First-principles data

At the DFT-r2SCAN level, Li on the Na site (Li_Na) (site 1 of 2) in monoclinic Cl5 K1 Na4 (space group C2/m) (1 of 12 replaced) shows a substitution energy E_sub of 0.20 eV.
At the DFT-r2SCAN level, a (100) surface slab of O2 V1 (around 11 Å in thickness) shows a magnetization M of 0.33 μB per atom.